tetragonal Ge$_{2}$PtSrZn (I-4m2) was studied in DFT-r2SCAN, where its ε$_{2}$ at 3 eV excluding the intraband (Drude) term equals 15 and its ε$_{2}$ at 5 eV excluding the intraband (Drude) term equals 6.7.

Bi2Sn5S8 (P-3m1) was studied in r2SCAN+rVV10, where its mean atoms-in-molecules (AIM) charge on Bi equals 1.29 e, its mean atoms-in-molecules (AIM) charge on Sn equals 1.06 e and its mean atoms-in-molecules (AIM) charge on S equals -0.99 e.

monoclinic Cl$_{6}$RbTl$_{5}$ (C2/m) was studied in r2SCAN+rVV10, where its hole effective mass along [10−1] equals 0.64 m_0, its hole effective mass along [101] equals 0.74 m_0 and its b-axis hole mass m$_{h}$,b equals 1.3 m_0.

Within r2SCAN+rVV10, rhombohedral Ca$_{3}$MgSe$_{8}$Y$_{3}$ (R-3m) is found to have a nearest-neighbour bond length d(Mg–Se) of 2.79 Å, a nearest-neighbour bond length d(Y–Se) of 2.86 Å and a nearest-neighbour bond length d(Ca–Se) of 2.91 Å.